First-principles data

| Formula | Symmetry | Functional | Lowest optical phonon frequency at Γ (imaginary shown as negative) [1/cm] |
|---|---|---|---|
| BiSnAg | F-43m | DFT (r2SCAN) | 41.04 |
| ZnCd₂Se₃ | P3m1 | CHGNet 0.3.0 (machine-learned potential) | 13.91 |
| Ir₂RuW | I4/mmm | MACE-MPA-0 (machine-learned potential) | 110.2 |
| ZrS2 | P63mc | HSE06+D3 | 16.08 |